Calculated properties

Crystal, Space group, Theory, Mean distance from the La site to its 6 nearest neighbours [Å]
La2YCu3O6, C2/m, DFT (r2SCAN), 2.438
La2Si2O7, C2/m, DFT-PBEsol, 2.409